Calculated properties

## O4SbV (Cc)
r2SCAN, of the electrons alone results
refractive index: 2.575
birefringence: 0.412

## TeO2 (Pnma)
r2SCAN, of the electrons alone, at long wavelengths results
refractive index: 2.230
birefringence: 0.605
measured: TeO2 (P41212): refractive index = 2.27 (at 633 nm); TeO2 (tellurite, Pbca): size of the birefringence = 0.35 (single crystal, at 671 nm)

## BaN2Si (Cmce)
r2SCAN, of the electrons alone, at long wavelengths results
refractive index: 2.214
birefringence: 0.067

## Mg2SnSe4 (Pnma)
r2SCAN, of the electrons alone, at long wavelengths results
refractive index: 2.478
birefringence: 0.239

## alpha-AlBaF5
r2SCAN, of the electrons alone, at long wavelengths results
refractive index: 1.488
birefringence: 0.015

## strontium copper scandium sulfide (SrCuScS3) (Cmcm)
r2SCAN, of the electrons alone results
refractive index: 2.614

## SbS2 (C2/m)
r2SCAN, of the electrons alone, at long wavelengths results
refractive index: 2.797
birefringence: 1.112

## cesium lutetium molybdenum oxide (CsLuMo2O8) (P-3m1)
r2SCAN, of the electrons alone, at long wavelengths results
refractive index: 1.684
birefringence: 0.060

## magnesium niobium nitride (Mg2NbN3) (Cm)
r2SCAN, of the electrons alone, at long wavelengths results
refractive index: 2.743
birefringence: 0.477

## nickel thorium sulfide (NiThS2) (P3m1)
r2SCAN, of the electrons alone, at long wavelengths results
refractive index: 3.740
birefringence: 0.169

## lithium titanium tungsten oxide (Li2TiWO6) (R3)
PBEsol, of the electrons alone, at long wavelengths results
refractive index: 2.405
birefringence: 0.052

## copper zinc zirconium telluride (Cu2ZnZrTe4) (P-42m)
r2SCAN, of the electrons alone results
refractive index: 2.817
birefringence: 0.057

## KNbB2O6 (Cm)
r2SCAN, of the electrons alone results
refractive index: 1.771
birefringence: 0.115

## Na2GeO3 (Cmc21)
r2SCAN, of the electrons alone, at long wavelengths results
refractive index: 1.608
birefringence: 0.022
measured: refractive index = 1.59 (orthorhombic, at 589 nm, single value)

## BaTiO3 (I-43m)
r2SCAN, of the electrons alone, at long wavelengths results
refractive index: 2.322
birefringence: 0.000
measured: BaTiO3 (perovskite): refractive index = 2.4 (single crystal, n0); BaTiO3 (tetragonal, P4mm): size of the birefringence = 0.055 (single crystal, at 589 nm, 298 K, optically negative, nc < na)

## Ca2H3O6Sb (Cm)
r2SCAN, of the electrons alone, at long wavelengths results
refractive index: 1.719
birefringence: 0.026

## YSbSiO6 (P312)
r2SCAN, of the electrons alone, at long wavelengths results
refractive index: 1.880
birefringence: 0.079

## RbLiHfSe3 (Cmcm)
r2SCAN, of the electrons alone results
refractive index: 2.490
birefringence: 0.656

## gittinsite (CaO7Si2Zr)
r2SCAN, of the electrons alone, at long wavelengths results
refractive index: 1.781
birefringence: 0.047
measured: refractive index = 1.736 (gittinsite, at 589 nm)

## aluminum rhodium vanadium oxide (AlRhV2O8) (Cm)
r2SCAN, of the electrons alone, at long wavelengths results
refractive index: 2.753
birefringence: 0.407

## rubidium bismuth titanium oxide (RbBiTi2O6) (Pm)
LDA, of the electrons alone results
refractive index: 2.533
birefringence: 0.175

## CaPb2O3 (Immm)
r2SCAN, of the electrons alone, at long wavelengths results
refractive index: 2.817
birefringence: 0.352

## holmium copper tin chloride (HoCuSnCl6) (P3)
r2SCAN, of the electrons alone, at long wavelengths results
refractive index: 1.936
birefringence: 0.058

## lithium hafnium tungsten oxide (Li2HfWO6) (R3)
r2SCAN, of the electrons alone, at long wavelengths results
refractive index: 2.174
birefringence: 0.028